PET-MAD-S 1.6 (machine-learned potential) predicts that ordered TiS1.25Se0.75 in P3m1 (15% unlike-species pairs, P3m1 ordering) (remark: doubtful: it includes the strain energy of another functional's geometry) has an energy measured from that of the P3m1 ordering with an unlike-pair fraction of 25% of -5.206 meV per atom.